Compound  Symmetry  Case  Method  Remark  Work function [eV]  experimental value
intermetallic BaCaIrGa  R3m, no. 160  (11-20) slab, film 8.6 angstroms in thickness  SOGGA  -  2.76  -
intermetallic V6Fe7  R-3m, no. 166  (10-11) slab, film 3.9 angstroms in thickness  r2SCAN+rVV10  doubtful  4.21  -
ordered Ba0.5Sr1.5Cu  C2/m, no. 12  (110) slab, film 12.5 angstroms in thickness  r2SCAN  -  2.55  -
intermetallic CoNi2Zn  R-3m, no. 166  (10-10) slab, film 3.6 angstroms in thickness  PBEsol  -  4.85  -
intermetallic HfCu2  P6/mmm, no. 191  (10-11) slab, film 11.2 angstroms in thickness  PBEsol  -  4.28  -
intermetallic Pt2Au  I4/mmm, no. 139  (110) slab, film 4.0 angstroms in thickness  optB88-vdW  -  5.95  -
intermetallic Y3Sn7  Cmmm, no. 65  (100) slab, film 6.5 angstroms in thickness  PBEsol  -  3.90  -
intermetallic Mg4ZnGa  -  thin (110)-oriented layer, around 12 angstroms thick, outermost gallium swapped out for silicon  HSE06  doubtful  3.84  -
MgY3N (magnesium yttrium nitride)  R-3c, no. 167  (10-10) slab, film 5.9 angstroms in thickness  BEEF-vdW  -  3.11  -
full-Heusler TiRu2Ge  -  (110) slab, film 4.3 angstroms in thickness  PBEsol  -  4.47  -
ScMnRuSi2 (scandium manganese ruthenium silicide)  I-4m2, no. 119  (100) slab, film 7.7 angstroms in thickness  r2SCAN  -  4.36  -
intermetallic Ti2CuAl3  P6_3/mmc, no. 194  (10-10) slab, film 8.9 angstroms in thickness  r2SCAN  -  4.12  -
Y2Cu2GeSn  P3m1, no. 156  (11-20) slab, film 8.7 angstroms in thickness  LDA  doubtful  3.65  -
Zr3Ga3Al  -  (100) film, about 10 Å thick (on the ordered crystal's own axes)  r2SCAN  -  3.77  -
intermetallic Ti2NbRh3  P4/mmm, no. 123  (110) slab, film 8.2 angstroms in thickness  optB88-vdW  -  4.44  -
intermetallic MgScZr2  -  thin (110)-oriented layer, around 9 angstroms thick, outermost magnesium swapped out for zinc  r2SCAN  -  3.30  -
ZrRuIrAl  F-43m  (110) surface, 8.8 Å film  HSEsol  -  4.32  -
intermetallic NbMo6  R-3, no. 148  (10-10) slab, film 3.4 angstroms in thickness  HSE12s  -  4.38  -
intermetallic SrAgBi  Pnma, no. 62  (001) slab, film 12.7 angstroms in thickness  AM05  doubtful  1.76  -
intermetallic PdAuBi4  P2_1/c, no. 14  (010) slab, film 3.4 angstroms in thickness  HSE06  -  4.64  -
intermetallic Zr5Al3  I4/mcm, no. 140  (101) slab, film 12.0 angstroms in thickness  r2SCAN+SOC  -  3.74  Zr5Al3 (phase not stated): work function 3 eV (1550 K, approximate)
WTiC2 (tungsten titanium carbide)  P31m, no. 157  (10-10) slab, film 5.9 angstroms in thickness  HISS  -  5.48  -
intermetallic YAgAl  P-62m, no. 189  (10-10) slab, film 6.2 angstroms in thickness  WC  -  2.54  -
MoCr4  I4/m  (110) surface, 9.1 Å film  r2SCAN  -  3.88  -